Computed values

C12H12S4 (space group P2_1/c, no. 14), under an applied pressure of 2 GPa
functional: TASK
computed direct band gap: 1.679 eV